Simulation summary

Crystal; Symmetry; Case; Method; Result; lab value
Ge1 Si1; Amm2, no. 38; B_Si defect (next to 4 Ge), under -1.2% of biaxial strain in the (100) plane ({110} on the underlying cubic axes), 1 in 16; PBE; "lattice constant a 3.941 Å; b-axis lattice constant 7.839 Å; unit-cell parameter c 11.08 Å; average distance from the impurity site to the 4 nearest atoms 2.142 Å; volumetric strain based on volume per atom -1.417 %"; -
Be1 Se2 Zn1; I-42d, no. 122; In_Zn defect, 1 in 8; PBE; "lattice constant a 5.540 Å; unit-cell parameter c 10.83 Å; average distance from the impurity site to the 4 nearest atoms 2.722 Å; volumetric strain based on volume per atom 2.642 %"; -
pyrite-type osmium(IV) sulfide; -; N_S defect, 1 in 32; r2SCAN; "lattice constant a 5.618 Å; average distance from the impurity site to the 4 nearest atoms 2.198 Å; volumetric strain based on volume per atom -1.083 %"; -
Mo2 Nb1 Se8 W1; Pmm2, no. 25; Sb_Se defect (site 1 of 4), 1 in 16; r²SCAN+D3(BJ); "lattice constant a 3.321 Å; b-axis lattice constant 13.15 Å; unit-cell parameter c 5.779 Å; average distance from the impurity site to the 3 nearest atoms 2.831 Å; volumetric strain based on volume per atom 1.112 %"; -
Al1 In1 Sb2; P-4m2, no. 115; -; r2SCAN; "lattice constant a 4.498 Å; unit-cell parameter c 6.369 Å"; -
full-Heusler LiIrGa2; -; Ge_Ga defect, 1 in 16; r2SCAN; "lattice constant a 6.035 Å; average distance from the impurity site to the 8 nearest atoms 2.590 Å; volumetric strain based on volume per atom 0.257 %"; -
nickel monoarsenide (NiAs); Cm, no. 8; -; PBEsol; "lattice constant a 6.186 Å; b-axis lattice constant 10.82 Å; unit-cell parameter c 4.965 Å"; -
Pd1 S3 Se3 Ta2; Cm, no. 8; -; PBE+D3(BJ); "lattice constant a 12.00 Å; b-axis lattice constant 3.292 Å; unit-cell parameter c 10.06 Å; ρ 7.391 g cm⁻³; average nearest-neighbor distance 2.450 Å; conventional unit cell angle β 115.0 deg"; -
rock-salt hafnium(III) nitride; Fm-3m, no. 225; -; PBE; "lattice constant a 4.542 Å; ρ 13.64 g cm⁻³; average nearest-neighbor distance 2.271 Å; mean bond length at the Hf site for 6-fold coordination 2.271 Å"; a = 4.51 Å (cubic, combustion-synthesized powder), density 13.84 g/cm³ (fcc, theoretical density)
Mo7 N8 W1; Cm, no. 8; -; PBE; "lattice constant a 9.985 Å; b-axis lattice constant 5.742 Å; unit-cell parameter c 5.673 Å"; -
Ti2NbVN4; Pmmm; H substituting for N (next to 2 Nb and 4 Ti), 12.5% H; r2SCAN; "lattice constant a 3.009 Å; b-axis lattice constant 4.211 Å; unit-cell parameter c 6.014 Å; average distance from the impurity site to the 6 nearest atoms 2.117 Å; volumetric strain based on volume per atom -1.255 %"; -
scheelite-type barium tungsten oxide; -; -; PBEsol; "lattice constant a 5.613 Å; unit-cell parameter c 12.53 Å; ρ 6.481 g cm⁻³; average nearest-neighbor distance 1.948 Å; mean bond length at the W site for 4-fold coordination 1.796 Å"; a = 5.64, c = 12.689 Å (tetragonal), density 6.4 g/cm³ (tetragonal)